Calculations on Lu2RuNi3 (space group R-3m) with PBEsol yield an elastic constant C33 of 258.6 GPa, an elastic constant C44 of 57.65 GPa, a Poisson's ratio (Hill average) of 0.328, a longitudinal speed of sound in a polycrystal of 4.520 km/s, a transverse speed of sound in a polycrystal of 2.285 km/s and an elastic Debye temperature of 311.1 K.